Computed values

The band of the O-H stretch of weakly hydrogen-bonded OH bonded to Si (the highest in wavenumber of 3 such; 2 modes per cell) at the reacting site after the step Zr-O-H* + HfCl4 → Zr-O-HfCl3* + HCl (earlier: ZrCl4 binds at O-H and loses Cl as HCl, then H2O replaces the grafted group's Cl with OH, releasing HCl (three times)) on α-cristobalite SiO2(101) with 4.9 single silanols per nm² (1.6 nm² cell) was studied in rev-vdW-DF2 (remark: such values missed their lab check in r2SCAN+rVV10; the product may have lower forms), where its harmonic wavenumber (intensity-weighted mean) equals 3613 cm-1.